First-principles data

With PET-OMAD-S (machine-learned potential), we obtain for YAlN2 (R3m) a volume of 14.1 Å³ per atom.
Calculations on monoclinic Pb3C2Ge (P2_1, no. 4) with PBE+D3 yield a calculated band-gap energy of 0.00 eV.
Calculations on orthorhombic CoNiGeSi (Pmm2, no. 25) (ε_biax = -1% in the (100) plane) with LAK yield an average Fermi velocity of 3.085 10⁵ m/s.
Calculations on cubic Li2O (Pn-3m, no. 224) with rigid-ion Morse (force field) yield a lowest ω_opt(Γ) (< 0 if imaginary) of -61.00 cm^-1.
Calculations on a 2D sheet of WSe2 with HSE06 yield an electron affinity (EA) of 3.28 eV.
Calculations on rhombohedral LaZrBr2 (R3m, no. 160) (ε_biax = +1% in the (0001) plane) with PBE+D3(BJ) yield a volume of 29.2 Å³ per atom.
With PBE, we obtain for cubic ordered MnTe0.75Se0.25 (Pm-3m, no. 221) (remark: not the ground state) a ΔHf of -0.09 eV atom⁻¹.
With TPSS, we obtain for Pd (Fm-3m) a C44 of 78.22 GPa, a Poisson's ratio (Voigt–Reuss–Hill average) of 0.378, a polycrystalline longitudinal sound velocity of 4.690 km/s, an aggregate shear-wave velocity VS of 2.078 km/s and a Debye characteristic temperature from elastic data of 283.9 K. In experiments on it, the C44 is 71.6 GPa (single crystal, 298 K), the Poisson's ratio is 0.39 (fcc), the longitudinal speed of sound is 4540 m/s (fcc, 293 K), the transverse speed of sound is 1.958 km/s (298 K, quasi-isotropic) and the Debye temperature is 274 K (low-temperature value).